When hexagonal rubidium americium oxide (RbAmO2) [P6_3/mmc, No. 194] is calculated with DFT (r2SCAN), the states at the Fermi level is 0.14 per eV per atom.

We ran r2SCAN+rVV10 on trigonal GaGeSb [P-3m1, No. 164] and found that its states at the Fermi level is 0.054 per eV per atom.

We ran DFT (r2SCAN) on orthorhombic strontium copper manganese selenide (SrCuMn2Se4) [Cmcm, No. 63] and found that its states at the Fermi level is 0.41 per eV per atom.

We ran DFT (r2SCAN) on orthorhombic platinum zinc germanide (Pt6Zn5Ge) [Immm, No. 71] and found that its states at the Fermi level is 0.26 per eV per atom.